Calculated properties

## ATS-SiO2 (380 K, 1 bar), 5% Cl2, balance N2, regeneration at 0.02 bar
VASP (rev-vdW-DF2) results
swing capacity: 0.0624 mmol/g

## LAU-type SiGeO4 at 258 K and 3 bar, 10% Kr in Ar, emptied to 0.02 bar
Our DFT code (rVV10) results
swing capacity: 0.369 mmol/g